amorphous oxide of In and Zn in the atomic ratio 1:1, In atom (with a share of the trapped electrons; neighbours O at 2.15, 2.26, 2.28 and 2.31 Å; nearest metal Zn at 2.63 Å; 3.48 Å from the defect) at interstitial H (charge -1; as a hydroxyl; nearest metals Zn at 2.5 Å, Zn at 2.5 Å, In at 2.6 Å, In at 2.9 Å and In at 3.1 Å) / r2SCAN (remark: not checked against measurements; a learned potential made the glass; it may ionize in a larger cell; metals trap two of the electrons, and in HSE06 such forms are almost never as stable as charge +1; includes a lasting rearrangement of the glass; without the cell's charged background, about 0.2 eV higher per unit of positive charge; with the core hole its sign may differ) / In 1s XPS binding energy shift (initial-state approximation) referenced to the mean of all In sites in the defect-free film 0.28 eV / In 1s binding energy shift without final-state effects, relative to the same atom in the absence of the defect 0.41 eV
a-InGaZnO (In:Ga:Zn = 1:4:1), In atom (bonded to 6 O; 3.95 Å from the defect) at an O vacancy with one H 3.1 Å away (charge -1; as H on metal; the missing O was bonded to 3 Ga; the metals nearest to the vacant site are Ga at 1.6 Å, Ga at 2.3 Å, Ga at 2.6 Å, Ga at 3.0 Å and Zn at 3.2 Å) / r2SCAN (remark: not checked against measurements; a learned potential made the glass; it may ionize in a larger cell; metals trap two of the electrons, and in HSE06 such forms are almost never as stable as charge +1; includes a lasting rearrangement of the glass; without the cell's charged background, about 0.2 eV higher per unit of positive charge; with the core hole its sign may differ) / In 1s XPS binding energy shift (initial-state approximation) referenced to the mean of all In sites in the defect-free film 0.46 eV / In 1s binding energy shift without final-state effects, relative to the same atom in the absence of the defect -0.04 eV
a-InGaZnO (In:Ga:Zn = 1:1:4), In atom (bonded to 5 O; 3.74 Å from the defect) at an O vacancy (charge 0; the missing O was bonded to 1 In and 3 Zn; nearest metals Zn at 1.5 Å, Zn at 1.6 Å, Zn at 1.6 Å, In at 2.4 Å and Zn at 3.6 Å) / r2SCAN (remark: not checked against measurements; a learned potential made the glass; with the core hole its sign may differ) / In 1s XPS binding energy shift (initial-state approximation) referenced to the mean of all In sites in the defect-free film 0.17 eV / In 1s binding energy shift without final-state effects, relative to the same atom in the absence of the defect 0.05 eV
a-InGaZnO (In:Ga:Zn = 10:1:1), In atom (bonded to 5 O; 3.48 Å from the defect) at an O vacancy holding one H (charge -1; as H on metal; the missing O was bonded to 3 In and 1 Zn; nearest metals In at 2.1 Å, In at 2.1 Å, Zn at 2.2 Å, In at 2.6 Å and Zn at 3.7 Å) / r2SCAN (remark: not checked against measurements; a learned potential made the glass; it may ionize in a larger cell; metals trap two of the electrons, and in HSE06 such forms are almost never as stable as charge +1; without the cell's charged background, about 0.2 eV higher per unit of positive charge; with the core hole its sign may differ) / In 1s XPS binding energy shift (initial-state approximation) referenced to the mean of all In sites in the defect-free film -0.02 eV / In 1s binding energy shift without final-state effects, relative to the same atom in the absence of the defect 0.00 eV
InGaZnO₄ (amorphous, quench rate = 270 K/ps), In atom (bonded to 6 O; 2.79 Å from the defect) at an O vacancy (charge +2; the missing O was bonded to 1 In and 2 Ga; nearest metals Ga at 2.0 Å, In at 2.1 Å, In at 2.8 Å, Ga at 3.0 Å and Ga at 3.1 Å) / r2SCAN (remark: not checked against measurements; a learned potential made the glass; without the cell's charged background, about 0.2 eV higher per unit of positive charge; with the core hole its sign may differ) / In 1s XPS binding energy shift (initial-state approximation) referenced to the mean of all In sites in the defect-free film 0.49 eV / In 1s binding energy shift without final-state effects, relative to the same atom in the absence of the defect 0.01 eV
a-InGaZnO (In:Ga:Zn = 3:2:1), In atom (bonded to 5 O; 2.93 Å from the defect) at interstitial H (charge -1; as a hydroxyl; nearest metals Ga at 2.5 Å, In at 2.7 Å, In at 2.9 Å, In at 2.9 Å and In at 3.0 Å) / r2SCAN (remark: not checked against measurements; a learned potential made the glass; it may ionize in a larger cell; metals trap two of the electrons, and in HSE06 such forms are almost never as stable as charge +1; includes a lasting rearrangement of the glass; without the cell's charged background, about 0.2 eV higher per unit of positive charge; with the core hole its sign may differ) / In 1s XPS binding energy shift (initial-state approximation) referenced to the mean of all In sites in the defect-free film 0.14 eV / In 1s binding energy shift without final-state effects, relative to the same atom in the absence of the defect 0.02 eV
amorphous oxide of In and Ga in the atomic ratio 2:1, In atom (bonded to 6 O; 2.90 Å from the defect) at interstitial H (charge -1; as a hydroxyl; nearest metals In at 2.6 Å, In at 2.6 Å, In at 2.8 Å, In at 2.9 Å and In at 3.3 Å) / r2SCAN (remark: not checked against measurements; a learned potential made the glass; metals trap two of the electrons, and in HSE06 such forms are almost never as stable as charge +1; without the cell's charged background, about 0.2 eV higher per unit of positive charge; with the core hole its sign may differ) / In 1s XPS binding energy shift (initial-state approximation) referenced to the mean of all In sites in the defect-free film -0.30 eV / In 1s binding energy shift without final-state effects, relative to the same atom in the absence of the defect 0.05 eV
a-InGaZnO (In:Ga:Zn = 3:1:2), In atom (bonded to 5 O; to 6 O without the defect; 2.06 Å from the defect) at an O vacancy with one H 2.1 Å away (charge -1; as H on metal; the missing O was bonded to 3 In; the metals nearest to the vacant site are In at 1.8 Å, In at 2.1 Å, In at 2.5 Å, In at 3.7 Å and In at 3.7 Å) / r2SCAN (remark: not checked against measurements; a learned potential made the glass; the structure isn't a minimum in HSE06; it may ionize in a larger cell; metals trap two of the electrons, and in HSE06 such forms are almost never as stable as charge +1; without the cell's charged background, about 0.2 eV higher per unit of positive charge; with the core hole its sign may differ) / In 1s XPS binding energy shift (initial-state approximation) referenced to the mean of all In sites in the defect-free film -0.13 eV / In 1s binding energy shift without final-state effects, relative to the same atom in the absence of the defect 0.53 eV
amorphous oxide of In and Ga in the atomic ratio 1:5, In atom (bonded to 6 O; 3.79 Å from the defect) at interstitial H (charge -1; as H on metal; nearest metals Ga at 1.6 Å, Ga at 1.9 Å, Ga at 2.6 Å, Ga at 2.9 Å and Ga at 3.0 Å) / r2SCAN (remark: not checked against measurements; a learned potential made the glass; usually not the lowest form at this charge; without the cell's charged background, about 0.2 eV higher per unit of positive charge; with the core hole its sign may differ) / In 1s XPS binding energy shift (initial-state approximation) referenced to the mean of all In sites in the defect-free film 0.10 eV / In 1s binding energy shift without final-state effects, relative to the same atom in the absence of the defect -0.15 eV
amorphous In-Zn oxide (In:Zn = 5:1), In atom (bonded to 6 O; 3.45 Å from the defect) at interstitial H (charge -1; as a hydroxyl; nearest metals Zn at 2.6 Å, In at 2.6 Å, In at 2.7 Å, In at 2.8 Å and In at 2.8 Å) / r2SCAN (remark: not checked against measurements; a learned potential made the glass; it may ionize in a larger cell; metals trap two of the electrons, and in HSE06 such forms are almost never as stable as charge +1; includes a lasting rearrangement of the glass; without the cell's charged background, about 0.2 eV higher per unit of positive charge; with the core hole its sign may differ) / In 1s XPS binding energy shift (initial-state approximation) referenced to the mean of all In sites in the defect-free film 0.21 eV / In 1s binding energy shift without final-state effects, relative to the same atom in the absence of the defect -0.07 eV
a-InGaZnO (In:Ga:Zn = 1:2:1), In atom (with a share of the trapped electrons; neighbours O at 2.11, 2.11 and 2.24 Å; nearest metal In at 2.91 Å; 3.6 Å from the defect) at an O vacancy holding one H (charge -1; as H on metal; the missing O was bonded to 1 In and 2 Ga; nearest metals Ga at 1.9 Å, Ga at 1.9 Å, Zn at 3.0 Å, Ga at 3.1 Å and Ga at 3.2 Å) / r2SCAN (remark: not checked against measurements; a learned potential made the glass; it may ionize in a larger cell; metals trap two of the electrons, and in HSE06 such forms are almost never as stable as charge +1; includes a lasting rearrangement of the glass; without the cell's charged background, about 0.2 eV higher per unit of positive charge; with the core hole its sign may differ) / In 1s XPS binding energy shift (initial-state approximation) referenced to the mean of all In sites in the defect-free film -0.09 eV / In 1s binding energy shift without final-state effects, relative to the same atom in the absence of the defect 0.23 eV
glassy In₂O₃, In atom (bonded to 5 O; 3.09 Å from the defect) at interstitial H (charge -1; as H on metal; nearest metals In at 1.7 Å, In at 3.1 Å, In at 3.1 Å, In at 3.2 Å and In at 3.5 Å) / r2SCAN (remark: not checked against measurements; a learned potential made the glass; usually not the lowest form at this charge; includes a lasting rearrangement of the glass; without the cell's charged background, about 0.2 eV higher per unit of positive charge; with the core hole its sign may differ) / In 1s XPS binding energy shift (initial-state approximation) referenced to the mean of all In sites in the defect-free film -0.04 eV / In 1s binding energy shift without final-state effects, relative to the same atom in the absence of the defect 0.04 eV